Calculated properties

ErCoSi in P4/nmm was studied in r2SCAN (remark: 4f moments left out), where its net magnetization equals 0.00 μ_B/atom.
Within r²SCAN+rVV10, the (010) surface of La2InAlO6 in Cmc21 is found to have a semi-local DFT ionization potential (IP) of 5.85 eV and a χ (semilocal DFT) of 2.69 eV.
Within HSE06 with spin-orbit coupling where it matters, at 300 K, SrCa2O3 in P-3m1 is found to have a m*_DOS,e (HSE06) of 1.26 m_0.
Within r2SCAN, Pt8Ge5As3Se8 in P1 is found to have a mass density of 10.20 g/cm^3, an E_compound − E_competing phases of 39 meV atom⁻¹, a cohesive energy per atom of 4.44 eV per atom and a DOS at EF of 0.33 per eV per atom.
Within r²SCAN+U, Ni17Ga6O26 in P1 is found to have a bulk modulus K of 195 GPa.
Within r2SCAN, LaIrSe3 in Pnma is found to have an average volume per atom of 22.4 Å³/atom.
Within HSE06, K15Ga7Al8O28(NH2)F3 in P1 is found to have a computed band gap of 4.80 eV.
The (1 1 1) surface plane of RhPO4 in C2/m was studied in r2SCAN (remark: may be polar), where its surface energy equals 1.15 J m⁻².
KCuZnTiSe3S in P1 was studied in HSE06, where its computed smallest direct gap equals 2.73 eV.
In2Ge2O7 in P21/c was studied in r²SCAN+rVV10, where its computed smallest direct gap equals 2.66 eV. In the lab, In2Ge2O7 (C2/m) shows a band gap of 4.43 eV.
BiWSbO6 in C2 was studied in r2SCAN, where its net magnetization equals 0.00 μ_B/atom.
Within r2SCAN, Na2Si2O5 in I-4 is found to have a bulk modulus K of 37 GPa.
ZrCo2Si2 in Pbcm was studied in r2SCAN, where its site magnetic moment (max.) equals 0.67 μ_B, its magnetisation μ0M equals 0.14 T, its unsigned degree of spin polarisation at EF equals 4 % and its magnetic energy difference ΔE = E_other − EFM (lowest-energy other order) equals 7 meV per magnetic atom.
Within r2SCAN, BaCaTh10P12 in P63/mmc is found to have a bulk modulus K of 97 GPa.
NaLi2TaSi4O12 in P21 was studied in r2SCAN, where its average volume per atom equals 11.3 Å³/atom.
Within r²SCAN+D4, the (10-1) surface of LiC32O4N2H33 in P1 is found to have a surface energy of 0.15 J m⁻².